{"formula": "reconstructed amorphous SiO₂ with free OH after addition of HF at 5.5 per nm²", "case": "recoil ejection of HF from the surface, E_recoil = 1.144 eV applied to HF as a whole along the outward surface normal, no covalent bond to the surface, F 2.78 Å below the topmost atom, 1.45 nm² surface cell, 0 K, one trajectory", "xc": "r2SCAN molecular dynamics", "remark": "may be off, as the trajectory didn't conserve energy well; a learned potential made the glass", "magnetic moment within the HF's atomic spheres (at 134.8 fs) [μB]": 0.00, "magnetic moment within the HF's atomic spheres (at 163.3 fs) [μB]": 0.00, "magnetic moment within the HF's atomic spheres (at 197.8 fs) [μB]": 0.00}